First-principles data

Crystal; System; Theory; Remark; E_VBM − E_VBM(wurtzite), aligned at the anions [eV]; Shift of the conduction band minimum from its wurtzite-phase value, referenced to the anions [eV]
ZB ZnO containing 4.17% sodium and 4.17% aluminum (cation basis); relaxed lattice parameters and positions (zero stress), one Zn44Na2Al2O48 SQS, no configurational averaging; HSE06 on r²SCAN+rVV10 geometries; not checked against measurements; 0.33; -0.13
layered hexagonal Al0.75Sc0.25N alloyed with Ca and Ti (8.33% and 8.33% of the cation sublattice, respectively), flat layers imposed; relaxed lattice parameters and positions (zero stress), one Al28Sc12Ti4Ca4N48 SQS, no configurational averaging; HSE06 on r²SCAN+rVV10 geometries; not checked against measurements; 0.53; -0.14
rock salt GaN with Zn on 4.17% of the cation sites and Ge on 4.17% of the cation sites; stress-free, one quasi-random Ga44Zn2Ge2N48 cell; HSE06 on r²SCAN+rVV10 geometries; not checked against measurements; 0.17; -1.28
ZB AlN containing 16.7% gallium and 16.7% gadolinium (cation basis); relaxed lattice parameters and positions (zero stress), one Al32Ga8Gd8N48 SQS, no configurational averaging; HSE06 on r²SCAN+rVV10 geometries; "not checked against measurements; 4f levels left out"; -0.12; -0.13